Simulation summary

According to r²SCAN, monoclinic Cu₄GeMg₂S₈Si [Pm, no. 6] has a cell volume per atom of 19.0 Å3/atom. At the HSE06 level, monoclinic Ag₂Ga₂GeO₆ [C2/m, no. 12] shows a mass density of 6.221 g/cc, a mean nearest-neighbor separation of 1.951 angstrom, an a-axis length of 5.088 angstrom, a cell parameter along the b axis of 8.825 angstrom, a unit-cell parameter c of 6.371 angstrom and an angle between the a and c axes of the conventional cell of 102.1 deg. At the HISS level, cubic AlCo₂Si [Fm3̄m, no. 225] ((110)-plane biaxial strain: -0.8%) shows a magnetic moment per atom of 0.36 μB/atom. At the r²SCAN level, orthorhombic AlAs₄In₄P [Imm2, no. 44] (under uniaxial strain of +3% in the [100] direction, other dimensions fixed) (remark: without LO-TO splitting) shows a highest Γ-point phonon frequency of 341 cm^-1.